DFT results

Calculations on a surface Ti atom (bonded to H and 8 Si, and to Ge of the adsorbate; level with the adsorbate-free surface's top heavy atom) beside reacted GeH4 (split into GeH3 (on Si and Ti) and H (on Si and Ti)) on bare C54-TiSi2(001) (coverage 0.64 per nm²) with PBEsol ΔSCF on r2SCAN+rVV10 geometries (remark: its lab check passed, but had no case like this; the thin slab distorts; the surface is metastable, as it has a lower form; its calibration, in a metal, may not carry over; other products may be lower) yield a Ti 2p3/2 core-level binding energy (CLBE, Fermi-level reference, aligned to one measured peak) of 453.70 eV. Calculations on a surface Ti atom (bonded to 5 N, and to N of the adsorbate; 0.1 Å below the adsorbate-free surface's top heavy atom) beside intact adsorbed NMe3 on bare (100) face of TiN (coverage 0.86 per nm²) with RPBE ΔSCF on r2SCAN+rVV10 geometries (remark: its lab check passed, but had no case like this; its calibration, in a metal, may not carry over) yield a Ti 2p3/2 core-level binding energy (CLBE, Fermi-level reference, aligned to one measured peak) of 454.90 eV. Calculations on a surface Ti atom (bonded to 5 O, and to F of the adsorbate; 0.7 Å below the adsorbate-free surface's top heavy atom; one of 2 alike) beside reacted MoF6 (split into F5Mo (on O and Ti) and F (on Ti)) on clean (101) face of TiO2 in the anatase structure (coverage 0.86 per nm²) with HSE06 ΔSCF on r2SCAN+rVV10 geometries (remark: its lab check passed, but had no case like this; its calibration, in a metal, may not carry over; other products may be lower; less sure for a transition metal in a compound) yield a Ti 2p3/2 core-electron binding energy (CEBE) from the adsorbate-free substrate's vacuum level on a scale anchored to one measured line of 463.63 eV. Calculations on the mean line of the regular Ti atoms inside the electrode in a stack of TiN(001)/m-HfO2(010)/TiN(001) (+3.7 O/nm²) with PBEsol ΔSCF on r2SCAN geometries (remark: one small model of the interface) yield a Ti 2p3/2 core-electron binding energy (CEBE) from the Fermi level, with one-line calibration to experiment of 455.43 eV.